Simulation summary

## co-doped Mo Σ3(112) GB (S on the open host site, O on the compact host site, 2-fold cell)
LDA (SIESTA, on a learned potential's structure, single-ζ) results
grain boundary specific resistivity: 1.184 fΩ m²

## Σ13(134) GB of Mo (V_Mo at the loosely packed site)
r2SCAN (CP2K, on a learned potential's structure) results
grain boundary specific resistivity: 0.9347 fΩ m²

## Σ3(111) grain boundary in Mo with C at interstitial site 1, O at interstitial site 3 and substitutional O at the tight site
r2SCAN (CP2K, on a learned potential's structure) results
grain boundary specific resistivity: 2.115 fΩ m²

## (10-12) grain boundary in Ru with C in hole 1 and C in hole 3 and its roomy atom taken out, in a 2-fold cell
LDA (SIESTA, unrelaxed, minimal basis) results
grain boundary specific resistivity: 0.4682 fΩ m²

## a Σ13(510) grain boundary in Mo with S in hole 1
LDA (SIESTA, on a learned potential's structure, single-ζ) results
grain boundary specific resistivity: 0.7617 fΩ m²

## Rh Σ11(113) grain boundary with B at interstitial site 1
LDA (SIESTA, unrelaxed, minimal basis) results
grain boundary specific resistivity: 0.2634 fΩ m²

## Σ9(114) W GB + S_W (loose site)
r2SCAN (our DFT code, on a learned potential's structure) results
grain boundary specific resistivity: 1.628 fΩ m²

## a (10-15) grain boundary in Ru with S for its roomy atom
LDA (CP2K, on a learned potential's structure) results
grain boundary specific resistivity: 0.7287 fΩ m²

## Cu Σ5(210) GB with a vacancy at its large-volume site (2× supercell)
LDA (SIESTA, on a learned potential's structure, single-ζ) results
grain boundary specific resistivity: 0.2957 fΩ m²

## Σ13(510) grain boundary in copper with carbon segregated to interstitial site 2
LDA (CP2K, on a learned potential's structure) results
grain boundary specific resistivity: 0.4 fΩ m²

## Mo Σ11(113) grain boundary with C at interstitial site 3
LDA (CP2K, unrelaxed, minimal basis) results
grain boundary specific resistivity: 0.5115 fΩ m²